{"formula": "atomic O adsorbed on W(110), with half a layer of O in threefold hollows (2×1)", "case": "at an adsorbate coverage of 0.88 per square nanometre", "xc": "rev-vdW-DF2", "remark": "a bond of the surface opens", "d_min(O_ads-W_surf) [Å]": 2.05}